Computed values

Compound & Space group & Functional & Result \\
\hline
orthorhombic SmCuTeS & Pbca & r²SCAN & 5d orbital population per Sm atom (occupied states) 1.9; 3d orbital population per Cu atom (occupied states) 9.8; mean energy of the filled copper 3d states measured from the valence band edge -2.54 eV; 5s orbital population per Te atom (occupied states) 1.7; mean energy of the filled tellurium 5s states measured from the valence band edge -11.56 eV; 5p orbital population per Te atom (occupied states) 4.7 \\
hexagonal Ni$_{12}$Pd$_{2}$Si$_{7}$ & P$\bar{6}$ & r²SCAN & 3d orbital population per Ni atom (occupied states) 8.9; centroid of the occupied Ni 3d PDOS (E$_{F}$ = 0) -2.25 eV; 4d orbital population per Pd atom (occupied states) 9.3; centroid of the occupied Pd 4d PDOS (E$_{F}$ = 0) -3.70 eV; 3p orbital population per Si atom (occupied states) 3.0; centroid of the occupied Si 3p PDOS (E$_{F}$ = 0) -4.86 eV \\
orthorhombic Ca$_{3}$AgIn & Cmcm & r²SCAN & 4d orbital population per Ag atom (occupied states) 9.9; centroid of the occupied Ag 4d PDOS (E$_{F}$ = 0) -4.69 eV; 5s orbital population per In atom (occupied states) 1.7; centroid of the occupied In 5s PDOS (E$_{F}$ = 0) -5.28 eV; 5p orbital population per In atom (occupied states) 3.5; centroid of the occupied In 5p PDOS (E$_{F}$ = 0) -1.23 eV \\
triclinic C$_{11}$H$_{18}$INO & P$\bar{1}$ & r2SCAN+rVV10 & 2p orbital population per C atom (occupied states) 2.9; mean energy of the filled carbon 2p states measured from the valence band edge -5.23 eV; 1s orbital population per H atom (occupied states) 0.6; mean energy of the filled hydrogen 1s states measured from the valence band edge -5.72 eV; 2p orbital population per O atom (occupied states) 4.7; mean energy of the filled oxygen 2p states measured from the valence band edge -4.31 eV \\
monoclinic C$_{8}$H$_{4}$O$_{6}$U & C2/c & r2SCAN+rVV10 & 2p orbital population per C atom (occupied states) 2.6; mean energy of the filled carbon 2p states measured from the valence band edge -4.45 eV; 2p orbital population per O atom (occupied states) 4.5; mean energy of the filled oxygen 2p states measured from the valence band edge -3.11 eV \\
hexagonal BaPd$_{3}$Pt$_{2}$ & P6/mmm & r²SCAN & 5p orbital population per Ba atom (occupied states) 6.0; centroid of the occupied Ba 5p PDOS (E$_{F}$ = 0) -12.55 eV; 4d orbital population per Pd atom (occupied states) 9.3; centroid of the occupied Pd 4d PDOS (E$_{F}$ = 0) -2.49 eV; 5d orbital population per Pt atom (occupied states) 9.1; centroid of the occupied Pt 5d PDOS (E$_{F}$ = 0) -2.44 eV \\
cubic LiBa$_{2}$PuO$_{6}$ & Fm$\bar{3}$m & r2SCAN+U & 2p orbital population per O atom (occupied states) 4.8; mean energy of the filled oxygen 2p states measured from the valence band edge -1.91 eV \\
tetragonal YFe$_{2}$Al$_{2}$C & P4/mmm & r²SCAN & 2p orbital population per C atom (occupied states) 3.3; centroid of the occupied C 2p PDOS (E$_{F}$ = 0) -4.53 eV \\
monoclinic Y$_{2}$B$_{6}$O$_{10}$(OH)$_{4}$·H$_{2}$O & C2/c & r2SCAN+rVV10 & 2p orbital population per O atom (occupied states) 4.9; mean energy of the filled oxygen 2p states measured from the valence band edge -2.87 eV \\
CsLuP2Se7 & C2 & r2SCAN+rVV10 & 4p orbital population per Se atom (occupied states) 4.5; mean energy of the filled selenium 4p states measured from the valence band edge -2.02 eV \\
monoclinic Ba$_{4}$GaO & P2$_{1}$/m & r²SCAN & 2p orbital population per O atom (occupied states) 5.3; centroid of the occupied O 2p PDOS (E$_{F}$ = 0) -3.76 eV \\
hexagonal SmPtAs & P6$_{3}$/mmc & r²SCAN & 5d orbital population per Sm atom (occupied states) 2.1; centroid of the occupied Sm 5d PDOS (E$_{F}$ = 0) -3.18 eV; 5d orbital population per Pt atom (occupied states) 9.0; centroid of the occupied Pt 5d PDOS (E$_{F}$ = 0) -3.68 eV; 4s orbital population per As atom (occupied states) 1.5; centroid of the occupied As 4s PDOS (E$_{F}$ = 0) -11.92 eV \\